Simulation summary

r²SCAN+rVV10 gives the (100) surface of TaNb3C2 (space group Pmn21) (4.6 Å film) an E_vac − EF of 3.66 eV.
LDA predicts that the (010) surface of Si2CGe (space group C2/m) (5.3 Å film) (remark: doubtful: it includes the strain energy of another functional's geometry) has a surface energy σ of 1.10 J/m^2.
vdW-DF-cx gives neutral V_O (next to 2 Hf) in SrSnHf₂O₆ (space group R3) (supercell of 30 atoms) (remark: doubtful) a calculated largest spacing between adjacent energy levels near the Fermi level of 1.159 eV.
MACE-MPA-0 (machine-learned potential) gives YTi₂Rh₃ (space group P4/mmm) (remark: without LO-TO splitting) a top zone-centre optical mode of 235 cm⁻¹.